First-principles data

Crystal	Space group	Case	Method	Electronic density of states near the Fermi level (within about 0.4 eV) [states/eV per atom]
ZnSnTe2	R-3m	1 + 1 superlattice	DFT (LDA)	0.307